Computed values

compound  theory  remark  result
a-HfSiON (34.5 at.% Hf, 2.2 at.% Si, 43 at.% O and 20.3 at.% N)  r2SCAN with HSE06's shift  a learned potential made the glass  calculated band gap energy by the Tauc method 3.78 eV; refractive index n at λ = 633 nm 2.288
amorphous silicon sodium phosphorus barium oxide (Si0.63Na0.23P0.08Ba0.06O1.635)  r2SCAN with HSE06's shift  a learned potential made the glass  calculated band gap energy by the Tauc method 6.36 eV; refractive index n at λ = 633 nm 1.501
a-Ge-Se-Ga-Sb (31 at.% Se, 12 at.% Ga and 11 at.% Sb, balance Ge)  r2SCAN with HSE06's shift  a learned potential made the glass; this method failed a lab check: Tauc gap, between like materials  calculated band gap energy by the Tauc method 0.589 eV
a-Si-Sr-Na-O (cation ratio Si:Sr:Na = 78:16:6)  r2SCAN with HSE06's shift  a learned potential made the glass  calculated band gap energy by the Tauc method 6.63 eV; refractive index n at λ = 633 nm 1.526
a-Si-Mg-O (cation ratio Si:Mg = 80:20)  r2SCAN with HSE06's shift  a learned potential made the glass  calculated band gap energy by the Tauc method 6.52 eV; refractive index n at λ = 633 nm 1.508
amorphous Ti-doped SiO2 (19 cation % Ti)  r2SCAN with HSE06's shift  a learned potential made the glass  calculated band gap energy by the Tauc method 4.87 eV; refractive index n at λ = 633 nm 1.589
amorphous aluminum silicon barium oxide (Al0.41Si0.35Ba0.24O1.555)  r2SCAN with HSE06's shift  a learned potential made the glass  calculated band gap energy by the Tauc method 6.10 eV; refractive index n at λ = 633 nm 1.617
amorphous Ge38Ga26As5Se31  r2SCAN with HSE06's shift  a learned potential made the glass; this method failed a lab check: Tauc gap, between like materials  calculated band gap energy by the Tauc method 0.823 eV
amorphous Al27Hf26W24Nb23 oxide  r2SCAN with HSE06's shift  a learned potential made the glass  calculated band gap energy by the Tauc method 4.25 eV; refractive index n at λ = 633 nm 1.927
amorphous aluminum calcium silicon oxide (Al0.54Ca0.23Si0.23O1.5)  r2SCAN with HSE06's shift  a learned potential made the glass  calculated band gap energy by the Tauc method 5.91 eV; refractive index n at λ = 633 nm 1.627
a-Se-Ge-Si (29 at.% Ge and 18 at.% Si, balance Se)  r2SCAN with HSE06's shift  a learned potential made the glass; this method failed a lab check: Tauc gap, between like materials  calculated band gap energy by the Tauc method 1.42 eV
a-Te-As-Ge-Si (29 at.% As, 27 at.% Ge and 12 at.% Si, balance Te)  r2SCAN with HSE06's shift  a learned potential made the glass; this method failed a lab check: Tauc gap, between like materials  calculated band gap energy by the Tauc method 0.593 eV
a-ZrHfBaON (25.6 at.% Zr, 6.5 at.% Hf, 6.1 at.% Ba, 45.1 at.% O and 16.7 at.% N)  r2SCAN with HSE06's shift  a learned potential made the glass  calculated band gap energy by the Tauc method 3.43 eV; refractive index n at λ = 633 nm 2.289
a-AlSrCaON (31.5 at.% Al, 7.4 at.% Sr, 4.8 at.% Ca, 49.5 at.% O and 6.7 at.% N)  r2SCAN with HSE06's shift  a learned potential made the glass  calculated band gap energy by the Tauc method 4.81 eV; refractive index n at λ = 633 nm 1.732
a-La-Al-O (cation ratio La:Al = 60:40)  r2SCAN with HSE06's shift  a learned potential made the glass  calculated band gap energy by the Tauc method 5.35 eV; refractive index n at λ = 633 nm 1.935
a-Te-Sb-Ge-Se (23 at.% Sb, 9 at.% Ge and 5 at.% Se, balance Te)  r2SCAN with HSE06's shift  a learned potential made the glass; this method failed a lab check: Tauc gap, between like materials  calculated band gap energy by the Tauc method 0.528 eV
amorphous zirconium aluminum tantalum oxide (Zr0.69Al0.18Ta0.13O1.975)  r2SCAN with HSE06's shift  a learned potential made the glass  calculated band gap energy by the Tauc method 5.00 eV; refractive index n at λ = 633 nm 2.116
a-Al-B-O (cation ratio Al:B = 53:47)  r2SCAN with HSE06's shift  a learned potential made the glass  calculated band gap energy by the Tauc method 6.71 eV; refractive index n at λ = 633 nm 1.589
amorphous zirconium lanthanum lutetium barium oxide (Zr0.46La0.21Lu0.17Ba0.16O1.65)  r2SCAN with HSE06's shift  a learned potential made the glass  calculated band gap energy by the Tauc method 5.20 eV; refractive index n at λ = 633 nm 2.056
amorphous Si74Al26 oxide  r2SCAN with HSE06's shift  a learned potential made the glass  calculated band gap energy by the Tauc method 6.63 eV; refractive index n at λ = 633 nm 1.497
a-Te-S-Ge-Ga (31 at.% S, 18 at.% Ge and 16 at.% Ga, balance Te)  r2SCAN with HSE06's shift  a learned potential made the glass; this method failed a lab check: Tauc gap, between like materials  calculated band gap energy by the Tauc method 0.906 eV
a-SiZrON (29.7 at.% Si, 9.9 at.% Zr, 23 at.% O and 37.5 at.% N)  r2SCAN with HSE06's shift  a learned potential made the glass  calculated band gap energy by the Tauc method 3.64 eV; refractive index n at λ = 633 nm 2.069
a-SiYON (28.8 at.% Si, 11.2 at.% Y, 31.2 at.% O and 28.8 at.% N)  r2SCAN with HSE06's shift  a learned potential made the glass  calculated band gap energy by the Tauc method 4.63 eV; refractive index n at λ = 633 nm 1.915
a-ITZO (Sn:Zn:In = 46:32:22)  r2SCAN with HSE06's shift  a learned potential made the glass  calculated band gap energy by the Tauc method 2.13 eV; refractive index n at λ = 633 nm 2.098
amorphous Ge49Sb20Se31  r2SCAN with HSE06's shift  a learned potential made the glass; this method failed a lab check: Tauc gap, between like materials  calculated band gap energy by the Tauc method 0.470 eV
amorphous titanium hafnium aluminum oxide (Ti0.47Hf0.3Al0.23O1.885)  r2SCAN with HSE06's shift  a learned potential made the glass  calculated band gap energy by the Tauc method 4.19 eV; refractive index n at λ = 633 nm 2.161
a-Se-Sb-Ge-Te (19 at.% Sb, 18 at.% Ge and 18 at.% Te, balance Se)  r2SCAN with HSE06's shift  a learned potential made the glass; this method failed a lab check: Tauc gap, between like materials  calculated band gap energy by the Tauc method 1.26 eV
amorphous Si52Mg37Al11 oxide  r2SCAN with HSE06's shift  a learned potential made the glass  calculated band gap energy by the Tauc method 6.10 eV; refractive index n at λ = 633 nm 1.577
amorphous Ta60Al34Zr6 oxide  r2SCAN with HSE06's shift  a learned potential made the glass  calculated band gap energy by the Tauc method 4.88 eV; refractive index n at λ = 633 nm 1.933
amorphous gallium zinc hafnium silicon oxide (Ga0.3Zn0.29Hf0.24Si0.17O1.56)  r2SCAN with HSE06's shift  a learned potential made the glass  calculated band gap energy by the Tauc method 4.27 eV; refractive index n at λ = 633 nm 1.881
amorphous silicon hafnium aluminum oxide (Si0.39Hf0.37Al0.24O1.88)  r2SCAN with HSE06's shift  a learned potential made the glass  calculated band gap energy by the Tauc method 6.06 eV; refractive index n at λ = 633 nm 1.727
amorphous hafnium lanthanum silicon oxide (Hf0.6La0.27Si0.13O1.865)  r2SCAN with HSE06's shift  a learned potential made the glass  calculated band gap energy by the Tauc method 5.59 eV; refractive index n at λ = 633 nm 1.999